Calculated properties

Crystal, System, Method, Remark, Result
amorphous InGaZnO₄ surface at a coverage of 6.9 OH per nm², "Sn atom (in C5H14NOSn; bonded to O, C and N, and to 2 O of the surface) of the adsorbed product of the step O-Sn(iPr)(NMe2)2* + H2O → O-Sn(iPr)(NMe2)(OH)* + HNMe2 (earlier: Sn(iPr)(NMe2)3 binds at O-H and loses NMe2 as HNMe2), surface coverage 0.86 nm⁻²", r²SCAN ΔSCF on r²SCAN+rVV10 geometries, "its lab check passed, but had no case like this; one small patch, and a learned potential made the glass; the surface is metastable, as it has a lower form; its calibration, in a metal, may not carry over; the product may have lower forms", binding energy Eb of the tin 3d5/2 level with respect to the vacuum level of the surface without adsorbates (calibrated to one measured line) 491.13 eV
pristine (110) facet of rutile-type SnO₂, "surface Sn atom (bonded to 5 O, and to O of the adsorbate; 1.5 Å below the adsorbate-free surface's top heavy atom; one of 2 alike) beside reacted hexafluoroacetylacetone (enol) (split into C5HF6O2 (on Sn) and H (on O)), surface coverage 0.78 nm⁻²", PBEsol ΔSCF on r²SCAN+rVV10 geometries, "its lab check passed, but had no case like this; its calibration, in a metal, may not carry over; other products may be lower", binding energy Eb of the tin 3d5/2 level with respect to the vacuum level of the surface without adsorbates (calibrated to one measured line) 492.88 eV
a-HfO₂ on a-InGaZnO₄, added Sn atom (bonded to 6 O at 2.02 to 2.15 Å; 3.3 Å into the amorphous InGaZnO4 from the interface) at Sn on Ga's site (charge +1; 3.3 Å into the amorphous InGaZnO4 from the interface) in a stack, PBEsol ΔSCF on HSE06 geometries, atoms' shifts narrowly missed their lab check; one small model of the interface; includes a wider rearrangement of the stack, "Sn 3d5/2 core-electron binding energy (CEBE) relative to Ev of amorphous InGaZnO₄, after one-point calibration to experiment 485.26 eV"
adsorbate-free Cu(111), "Sn atom (bonded to 4 N, and to 2 Cu of the surface) of intact adsorbed Sn(NMe2)4, surface coverage 0.67 nm⁻²", RPBE ΔSCF on r²SCAN+rVV10 geometries, "its lab check passed, but had no case like this; partly dissociated, with a bond stretched by over 18%; its calibration, in a metal, may not carry over; at best metastable, as a reacted form is lower", BE(Sn 3d5/2) relative to the Fermi edge with single-line experimental calibration 485.06 eV